At the rev-vdW-DF2 level, W₄O₆I₅Br₃ in No. 1 shows an enthalpy of mixing ΔH_mix from the C2/m end members W₂O₃I₄ and W₂O₃Br₄ of -3.226 meV per atom.